[r2SCAN] TaNiRuRh (Pmmm): reflectance (450 nm) = 63 %, reflectance (550 nm) = 63 %, reflectance (633 nm) = 61 %, reflectance (650 nm) = 60 %
[r2SCAN] Mg₈Ag₂Al (Imm2): absorption of a small sphere in water (400 to 700 nm) = 7.6 μm²/μm³, absorption of a small sphere in water (700 to 1350 nm) = 2.3 μm²/μm³